Computed values

rev-vdW-DF2 run on subsurface H interstitial in Si-terminated C49-TiSi2(021), axes a < c < b, 1.2 H atoms/nm², most stable site up to 2.37 Å deep (remark: the real surface would probably be partly covered by its own adatoms) finished: height of H above the clean surface's top atoms = -1.30 Å, distance from H to the nearest Si = 1.70 Å, distance from H to the nearest Ti = 1.93 Å, Bader charge of H = -0.61 e
HISS run on Zn substituting for Hf near the a-HfO2/a-InGaZnO4 interface, d = 5.5 Å from interface 2 (a-HfO2 side), 7-coordinated by O, EF = EV of a-InGaZnO4, reservoirs hcp Zn and hcp Hf (remark: one site in one model; a hybrid's energy for a metal is a doubtful reference; not checked against measurements) finished: formation energy (charge 0) = 9.55 eV, formation energy (charge -1) = 12.46 eV, formation energy (charge -2) = 14.14 eV
HSE06 on r2SCAN geometries run on amorphous In-Ga oxide (In:Ga = 3:1), H atom (neighbours In at 1.74 Å (which has 4 O), In at 2.32 Å (5 O); nearest O at 2.40 and 2.62 Å) at an O vacancy holding one H (charge -1; as H on metal; the missing O was bonded to 4 In; nearest metals In at 1.7 Å, In at 2.3 Å, In at 2.4 Å, In at 2.7 Å and In at 3.2 Å) (remark: such values missed their lab check, which had only other elements; a learned potential made the glass; it may ionize in a larger cell; metals trap two of the electrons, and in HSE06 such forms are almost never as stable as charge +1) finished: quadrupole coupling C_Q of ²H = 0.051 MHz, field-gradient asymmetry η = 0.37
RPBE//r2SCAN+rVV10 run on bare MgO(100), ligand transfer O* + MoF6 → O-MoF5* + F*, which hands F to a top Mg atom (originally bonded to 5 O), 1.41 nm² cell (remark: not checked against measurements; a higher saddle may lie on the way; a lower path may exist; the path was followed in a higher electronic state) finished: activation barrier (from the adsorbed state) = 1.14 eV, transition-state energy (relative to the separated reactants) = 0.42 eV
rev-vdW-DF2 run on the reaction BH3* → BH2* + H* on Mo(110) precovered with 4.5 N(CH3)2 per nm², 1.12 nm² cell (remark: this method missed its lab check on clean surfaces' barriers; the layer rearranges into a higher form than its reference, and a lower one may exist) finished: activation barrier from the adsorbed reactant = 0.19 eV, reverse activation barrier from the separately adsorbed products = 0.43 eV, energy of the transition state less that on the clean surface, both relative to the gas = 0.43 eV
rev-vdW-DF2 run on substitutional C at the S site in a freestanding 2H-MoS2 monolayer under a tensile biaxial strain of 4% (remark: a lower bound, as the guest's own compounds aren't counted; not checked against measurements) finished: formation energy when neutral (Mo-rich, with C from graphite) = 2.44 eV, formation energy when neutral (S-rich, with C from graphite) = 3.71 eV
DD-PBE0 on HSE06 geometries run on 4H-carborundum, Be incorporated on the C sublattice, 4H polytype, charge -1, spin 1/2, on the quasi-cubic site of C, about Cs symmetry, nucleus: Si with 3 C at 1.90 to 1.91 Å and 1 Be at 1.97 Å, 1.97 Å from the atom with the most spin, mean of 2 alike finished: net spin on the atom (in its Voronoi cell) = 0.006 electrons
HSE06 on r2SCAN geometries run on amorphous Ga-Zn oxide (Ga:Zn = 2:1), O atom (neighbours Ga at 1.83 Å (which has 4 O), Ga at 1.85 Å (5 O), Ga at 1.98 Å (4 O); 2.53 Å from the defect) at interstitial H (charge -1; as H on metal; nearest metals Ga at 1.6 Å, Ga at 2.5 Å, Zn at 2.6 Å, Ga at 2.9 Å and Ga at 3.1 Å) (remark: such values missed their lab check; a learned potential made the glass; usually not the lowest form at this charge) finished: quadrupole coupling C_Q of ¹⁷O = 6.28 MHz, field-gradient asymmetry η = 0.52
HSE06 + one-dimensional multiphonon theory run on monoclinic gallium sesquioxide, Ir incorporated on the Ga sublattice, gallium site having 6 oxygen neighbours, mean distance 2.00 Å, excess of spin-up over spin-down worth 1 μB at charge +1 and 0 μB at charge 0 (remark: the host also self-traps holes; such values missed their lab check badly, and real capture can be far faster) finished: direct multiphonon capture cross-section at 300 K (hole capture at charge 0) = 9.7e-22 cm², direct multiphonon capture cross-section at 150 K (hole capture at charge 0) = 3.5e-22 cm², direct multiphonon capture cross-section at 450 K (hole capture at charge 0) = 4.8e-21 cm², direct multiphonon capture coefficient at 300 K (hole capture at charge 0) = 5.9e-15 cm³/s, activation energy of the capture cross-section near 300 K (hole capture at charge 0) = 0.08 eV
rev-vdW-DF2 run on the reaction CH3CH2I* → CH2CH2I* + H* on Ir(111) precovered with 1.9 (EtCp) per nm², 1.61 nm² cell (remark: this method missed its lab check on clean surfaces' barriers; the clean surface's cell may differ in width; further bonds break past the saddle) finished: energy of the transition state less that on the clean surface, both relative to the gas = 0.32 eV
LAK on r2SCAN geometries run on amorphous In-Zn oxide (In:Zn = 1:2), Zn atom (bonded to 5 O; 3.69 Å from the defect) at an O vacancy with one H 2.6 Å away (charge -1; as H on metal; the missing O was bonded to 2 In and 1 Zn; the metals nearest to the vacant site are Zn at 1.7 Å, In at 1.7 Å, In at 1.9 Å, In at 3.2 Å and Zn at 3.7 Å) (remark: such values missed their lab check; a learned potential made the glass; metals trap two of the electrons, and in HSE06 such forms are almost never as stable as charge +1; the sign means little, as η is near 1) finished: quadrupole coupling C_Q of ⁶⁷Zn = 25.0 MHz
CCSD(T)//ωB97X-D3(BJ) run on the gas-phase dissociative electron attachment e⁻ + MoCl4(OMe) → MoCl3(OMe)⁻ + Cl (remark: not checked against measurements; some of this molecule's thresholds have a large triples correction) finished: thermochemical threshold energy at 0 K = 0.00 eV
r2SCAN+rVV10 run on a single Au adatom on Al(111) under 3% of biaxial compression finished: energy change on exchange with a surface atom = 0.177 eV
DFT (r2SCAN) run on amorphous indium-zinc oxide (1:5 In:Zn), O atom (bonded to 2 In and 2 Zn; 3.28 Å from the defect) at an O vacancy (charge 0; the missing O was bonded to 2 In and 2 Zn; nearest metals Zn at 1.7 Å, In at 1.9 Å, In at 2.3 Å, Zn at 2.3 Å and Zn at 2.9 Å) (remark: not checked against measurements; a learned potential made the glass; it may ionize in a larger cell; with the core hole its sign may differ) finished: initial-state O 1s binding-energy shift (relative to its element's mean in the defect-free film) = -0.01 eV, initial-state O 1s binding-energy shift (relative to the same atom without the defect) = 0.16 eV
PBEsol with a finer k-mesh on r2SCAN+rVV10 geometries run on short-circuited RuAl(001)/Ga0.67Sc0.33N(0001)/RuAl(001) capacitor with a wurtzite film and Al-terminated electrodes, t = 8 cation layers, ordered zigzag chains of minority cations, RuAl (CsCl type) strained to film, monodomain, abrupt interfaces (remark: the same calculation in HSE06 missed its lab check) finished: electron barrier (interface that the polarization points away from) = 0.98 eV, electron barrier (interface that the polarization points toward) = 0.78 eV, hole barrier (interface that the polarization points away from) = 2.06 eV, hole barrier (interface that the polarization points toward) = 2.26 eV
hybrid DFT (HSE06) run on rhombohedral lanthanum aluminium oxide, vanadium incorporated on the Al sublattice (remark: this method missed its lab check) finished: highest stable charge = 2 e, lowest stable charge = -1 e
binary-encounter-Bethe (BEB) theory on G0W0 levels//ωB97X-D3(BJ) run on gaseous [NbCl5]2, name: niobium pentachloride dimer (remark: not checked against measurements) finished: total electron-impact ionization cross section at 12 eV = 0.531 Å², total electron-impact ionization cross section at 15 eV = 5.83 Å², total electron-impact ionization cross section at 20 eV = 16.9 Å², total electron-impact ionization cross section at 30 eV = 30.7 Å², total electron-impact ionization cross section at 50 eV = 41.2 Å², total electron-impact ionization cross section at 70 eV = 42.9 Å²
RPBE//r2SCAN+rVV10 run on α-cristobalite SiO2(101) with 4.9 single silanols per nm², reaction Ta-O-H* + TiCl4 → Ta-O-TiCl3* + HCl (next cycle's ligand exchange; following O-H* + TaCl5 → O-TaCl4* + HCl and then O-TaCl4* + H2O → O-TaCl3(OH)* + HCl and then O-TaCl3(OH)* + H2O → O-TaCl2(OH)2* + HCl and then O-TaCl2(OH)2* + H2O → O-TaCl(OH)3* + HCl and then O-TaCl(OH)3* + H2O → O-Ta(OH)4* + HCl; the grafted Ta is bonded to one O and one OH of the surface), 1.63 nm² cell (remark: r2SCAN+rVV10 missed its lab check on barriers) finished: activation barrier (from the adsorbed state) = 0.78 eV, transition-state energy (relative to the separated reactants) = 0.67 eV, reverse barrier (from the adsorbed products) = 0.30 eV
DFT (r2SCAN) run on amorphous indium-zinc oxide (1:1 In:Zn), O atom (bonded to 2 In and 2 Zn; 3.52 Å from the defect) at interstitial H (charge -1; as H on metal; nearest metals Zn at 1.7 Å, In at 1.9 Å, Zn at 2.9 Å, Zn at 3.3 Å and Zn at 3.4 Å) (remark: not checked against measurements; a learned potential made the glass; usually not the lowest form at this charge; includes a lasting rearrangement of the glass; without the cell's charged background, about 0.2 eV higher per unit of positive charge; with the core hole its sign may differ) finished: initial-state O 1s binding-energy shift (relative to its element's mean in the defect-free film) = 0.14 eV, initial-state O 1s binding-energy shift (relative to the same atom without the defect) = 0.10 eV
RPBE run on Au segregant at the Σ11 (113)[1-10] STGB in fcc Cu, A = 0.85 nm² per solute (remark: the same calculation in r2SCAN missed its lab check) finished: segregation energy from a substitutional site in bulk Cu (negative if bound) (most stable site) = -0.20 eV
DFT (r2SCAN) run on iridium(IV) oxide (IrO2) (P4_2/mnm, No. 136), P bound to the Ir vacancy, P neighboring 6 O, incl. Ir vacancy formation, μ_P from P2(g), μ_Ir from pure Ir (remark: not checked against measurements) finished: solution energy (without zero-point energy) = -2.88 eV, solution energy (with zero-point energy) = -2.83 eV
rev-vdW-DF2 run on S out-diffusion at Al-terminated Al3Ta(110), 1.4 S atoms/nm², from the most stable site 2.15–5 Å below the surface to the most stable surface site (remark: not checked against measurements; metastable, as a structure with a displaced host atom lies over 1 eV lower; the saddle leads to a state with a displaced host atom; not the effective barrier, as the route passes a lower minimum that would trap the atom) finished: energy of the saddle point relative to the starting site (without zero-point energy) = 0.67 eV
PBEsol + harmonic transition-state theory on rescaled r2SCAN geometries and vibrations run on Ni3Al (Pm-3m), N migration by the interstitial mechanism, under 1 bar of N2, as if the solution stayed dilute and no compound formed (remark: not checked against measurements; run without spin, though r2SCAN would give the crystal moments; beyond the dilute limit, so only a formal value) finished: log10 of the permeability in atoms/(m s) (100 °C) = -6.5, log10 of the permeability in atoms/(m s) (400 °C) = 4.6
DFT (r2SCAN) run on amorphous mixed oxide of indium, gallium and zinc in the atomic proportions 2:3:1, In atom (bonded to 5 O; 3.20 Å from the defect) at interstitial H (charge -1; as a hydroxyl; nearest metals Ga at 2.5 Å, In at 2.6 Å, In at 2.7 Å, In at 3.0 Å and In at 3.2 Å) (remark: not checked against measurements; a learned potential made the glass; it may ionize in a larger cell; metals trap two of the electrons, and in HSE06 such forms are almost never as stable as charge +1; without the cell's charged background, about 0.2 eV higher per unit of positive charge; with the core hole its sign may differ) finished: initial-state In 1s binding-energy shift (relative to its element's mean in the defect-free film) = -0.26 eV, initial-state In 1s binding-energy shift (relative to the same atom without the defect) = -0.04 eV
HSE06 on r2SCAN geometries run on amorphous In-Ga oxide (In:Ga = 2:1), O atom (bonded to 3 In and 1 Ga; 3.57 Å from the defect) at an O vacancy (charge 0; the missing O was bonded to 4 In; nearest metals In at 1.8 Å, In at 1.9 Å, In at 2.4 Å, In at 2.5 Å and Ga at 3.5 Å) (remark: such values missed their lab check; a learned potential made the glass) finished: quadrupole coupling C_Q of ¹⁷O = 1.89 MHz
binary-encounter-Bethe (BEB) theory on G0W0 levels//ωB97X-D3(BJ) run on gaseous SiMe3(Me-amd), name: (N,N'-dimethylacetamidinato)trimethylsilane (remark: not checked against measurements) finished: electron energy at the peak of the ionization cross section = 72 eV
CCSD(T)//ωB97X-D3(BJ) run on gaseous Sc(tBu)Cl2, name: (tert-butyl)dichloroscandium (remark: not checked against measurements) finished: vertical ionization energy = 8.44 eV, adiabatic ionization energy (the cation is rearranged) = 7.73 eV, vertical electron affinity = 0.66 eV, adiabatic electron affinity = 1.11 eV, anion vertical detachment energy = 1.52 eV
DFT (r2SCAN) run on amorphous gallium-zinc oxide (5:1 Ga:Zn), O atom (bonded to 3 Ga; 3.52 Å from the defect) at an O vacancy holding two H (charge 0; as two H on metals; the missing O was bonded to 3 Ga; nearest metals Ga at 1.7 Å, Ga at 1.9 Å, Ga at 2.1 Å, Zn at 2.9 Å and Ga at 3.0 Å) (remark: not checked against measurements; a learned potential made the glass; with the core hole its sign may differ) finished: initial-state O 1s binding-energy shift (relative to its element's mean in the defect-free film) = -0.32 eV, initial-state O 1s binding-energy shift (relative to the same atom without the defect) = 0.03 eV
r2SCAN+rVV10 run on Si(111), with one F on each top Si atom, after adsorbing 5.2 F per nm², 1.15 nm² cell (remark: a rebuilt layer, which a real surface needn't reach) finished: mean Bader charge before the modification (lifted surface Si bonded to 1 F of the added atoms) = 0.88 e
PW6B95-D3(BJ)//ωB97X-D3(BJ) run on product complex of the gas-phase ligand exchange Hf(N(CH3)2)4 + Al(CH3)3 → Hf(N(CH3)2)3(CH3) + Al(N(CH3)2)(CH3)2, singlet state (remark: not checked against measurements) finished: enthalpy at 298 K relative to the separated reactants = -163.0 kJ/mol
optB88-vdW//rev-vdW-DF2 run on surface reaction CCHCHCHC_ads → CCHCHCC_ads + H_ads on RuAl(110), Al/Ru termination (remark: not checked against measurements) finished: reaction energy (each species adsorbed separately) = 0.42 eV
TASK on r2SCAN geometries run on GaAlAs2 (P-4m2) with a substitutional Si concentration of 3.4×10²⁰/cm³ (1.56% of As lattice sites), ordered alloy, periodic dopants in charge state q = 0, undoped lattice parameters from r2SCAN, w/o SOC (remark: not checked against measurements) finished: band velocity relative to the undoped band's (corrected for the array's band folding, at the Fermi surface) = 0.93, spectral weight kept by the unfolded band (at the Fermi surface) = 82 %, share of the band on Si (at the Fermi surface) = 5.9 %, share of the band on the replaced atom before doping (at the Fermi surface) = 1.2 %